First-principles data

According to r²SCAN, MoPt3 [C2/m] has a heat of formation of -0.32 eV atom⁻¹.
According to r²SCAN, intermetallic MgFeIr3Be [P3m1] has a heat of formation of -0.32 eV atom⁻¹.